First-principles data

Within PBEsol, with the gap widened to HSE06's, Sr2BeO3 (Cmce) is found to have an electronic permittivity with the gap widened to HSE06's of 3.3 and a static permittivity with the gap widened to HSE06's of 16.4.
Within PBEsol, with the gap widened to HSE06's, CuAl3P2Te2 (P-4m2) is found to have an electronic permittivity with the gap widened to HSE06's of 8.0 and a static permittivity with the gap widened to HSE06's of 9.9.
Within PBEsol, with the gap widened to HSE06's, ordered CdTe0.5S0.5 (I-42d) is found to have an electronic permittivity with the gap widened to HSE06's of 6.4 and a static permittivity with the gap widened to HSE06's of 10.1.
Bi2OSe2 (P4/nmm) was studied in PBEsol, with the gap widened to HSE06's, where its electronic permittivity with the gap widened to HSE06's equals 16.5 and its static permittivity with the gap widened to HSE06's equals 89.0.
Within PBEsol, with the gap widened to HSE06's, ordered Mg0.25Zn0.75Se (I-42m) is found to have an electronic permittivity with the gap widened to HSE06's of 5.6 and a static permittivity with the gap widened to HSE06's of 8.6.
Within PBEsol, with the gap widened to HSE06's, Zn4OSe3 (P-43m) is found to have an electronic permittivity with the gap widened to HSE06's of 6.5 and a static permittivity with the gap widened to HSE06's of 11.2.